First-principles data

DFT-PBEsol run on RbKO [F-43m] finished: mean electron effective mass = 0.36 electron masses
DFT-r2SCAN run on GaAl4As2N3 [C2] finished: mean electron effective mass = 0.33 electron masses
MS1 run on tetragonal FrO4Rb2Ta [I-42m] finished: mean electron effective mass = 0.47 electron masses
WC run on tetragonal N2OTi2 [I4/mmm] (remark: doubtful) finished: mean electron effective mass = 0.23 electron masses
LAK run on monoclinic Br2CdClRb [P2_1/m] finished: mean electron effective mass = 0.40 electron masses
DFT-HSE06 run on trigonal ordered Cd0.75Zn0.25Se0.625Te0.375 [P3m1] finished: mean electron effective mass = 0.11 electron masses
rVV10 run on trigonal Br3FH2Sc2 [P3m1] (remark: doubtful) finished: mean electron effective mass = 3.19 electron masses
mBEEF run on trigonal AlF6NaRb2 [P-3m1] finished: mean electron effective mass = 0.62 electron masses
HSE06+D3(BJ) run on trigonal ordered TlGaS0.5Te1.5 [P3m1] (remark: doubtful: the gap is so narrow that the bands may be inverted) finished: mean electron effective mass = 0.06 electron masses
DFT-PBEsol run on tetragonal LiNaO4S [I-4] finished: mean electron effective mass = 0.61 electron masses
DFT-PBEsol run on Y3Sc2GaN6 [P3m1] (remark: doubtful: the gap is so narrow that the bands may be inverted) finished: mean electron effective mass = 0.24 electron masses
r²SCAN+D3(BJ)-ATM run on tetragonal Br4Fr2IP [I4mm] finished: mean electron effective mass = 0.81 electron masses
DFT-PBEsol run on Sr2Ag2AsPO8 [Amm2] finished: mean electron effective mass = 0.39 electron masses
AM05 run on Sr3CaSe8 [P2] (remark: doubtful: the gap is so narrow that the bands may be inverted) finished: mean electron effective mass = 0.12 electron masses
DFT-r2SCAN run on CaSeO4 [I-4] finished: mean electron effective mass = 0.81 electron masses
vdW-DF-C09 run on tetragonal LaLiOSe [P4/nmm] finished: mean electron effective mass = 0.50 electron masses